## Sn$_{2}$Pb$_{2}$Si$_{4}$C$_{5}$Ge$_{3}$ in Pm, #6
DFT (LDA) results
remark: doubtful: it includes the strain energy of another functional's geometry
alloy formation enthalpy from the Pm parent compounds Sn$_{4}$Si$_{4}$C$_{5}$Ge$_{3}$ and Pb$_{4}$Si$_{4}$C$_{5}$Ge$_{3}$: -11.26 meV atom⁻¹